Computed values

According to GGA-PBEsol, Ru5Co2 [R-3m] has a density of states within about 0.2 eV of the Fermi level of 1.181 states/eV per atom, a spin polarisation near the Fermi level of -15.90 %, a shear modulus (Hill average) of 169.3 GPa, a Young's modulus (Hill average) of 427.3 GPa, an elastic constant C11 of 578.6 GPa and an elastic constant C12 of 193.2 GPa.
According to HSE, Mg₄B₁₅Ge [Cm, #8] (middle pair) has a theoretical widest gap near the Fermi level of 0.715 eV and a theoretical gap between filled and empty levels of 0.715 eV.